Q: What does GGA-PBEsol give for wz-Al$_{0.67}$Sc$_{0.33}$N with O impurities on 6.25% of anion lattice sites, compensated by vacancies on 2.08% of cation lattice sites (stress-free, one quasi-random Al31Sc16N45O3 cell, uniform polarization reversal through the layered hexagonal structure) (remark: the same calculation in r2SCAN+rVV10 missed its lab check; real films switch at far lower fields)?
A: The intrinsic coercive field from max. dE/dP along the path, forward switching is 9.7 MV/cm and the theoretical intrinsic coercivity from the steepest slope of the polarization-reversal path, backward is 9.5 MV/cm.

Q: What does scalar-relativistic r²SCAN give for an isolated Al⁰–Hf⁰ atom pair (lowest electronic state found, spin-unrestricted)?
A: The total spin squared ⟨S²⟩ at an interatomic distance of 1.2 Å is 0.79, the total spin squared ⟨S²⟩ at an interatomic distance of 1.3 Å is 0.79, the total spin squared ⟨S²⟩ at an interatomic distance of 1.4 Å is 0.79, the total spin squared ⟨S²⟩ at an interatomic distance of 1.5 Å is 0.79, the total spin squared ⟨S²⟩ at an interatomic distance of 1.6 Å is 0.79 and the total spin squared ⟨S²⟩ at an interatomic distance of 1.8 Å is 0.81.

Task: estimate the RPBE//rev-vdW-DF2 result for the dissociation of adsorbed H$_{2}$ into 2 H adatoms on Ru(0001) at an acetylacetonate coverage of 1.9 nm⁻² (1.59 nm² cell, acac: acetylacetonate) (remark: an adsorbed state may be short-lived).
Answer: intrinsic activation energy of the surface step, from the adsorbed reactant 0.11 eV

Q: What does r²SCAN + Boltzmann transport with a constant mean free path give for hexagonal In-Bi compound In$_{2}$Bi (#194) (r2SCAN structure) (remark: this method missed its lab check; without dispersion, so weakly bound layers or chains may lie too far apart)?
A: The single-band carrier concentration at 295 K from the absolute value of the mean R$_{H}$ is 1.51 ×10²² cm⁻³ and the Hall mobility per nm of mean free path at 295 K is 3.02 cm²/(V s).